According to ωB97X-D3(BJ), the gas-phase reaction Mo(MeCp)(CO)2(NO) + Si(NH2)4 → Mo(NHSi(NH2)3)(CO)2(NO) + MeCpH (second reactant: a molecular model of an amino group; surface modeled: silicon nitride; MeCpH: 1-methylcyclopentadiene) (remark: the new group bends back onto the metal, which a surface may not allow) has a Mo-N distance (new bond, first product) of 2.05 Å, a Mo-N Mayer BO (bond formed, product 1) of 0.69 and a Hirshfeld charge of Mo in the first product of 0.44 e.